Computed values

| crystal | symmetry | functional | E<sub>f</sub> [eV/atom] | lab value |
|---|---|---|---|---|
| AgGaS2 | P3m1 | r²SCAN+D3(BJ) | -0.55 | AgGaS2 (I-42d): formation enthalpy = -302.8 kJ/mol (298 K, EMF) |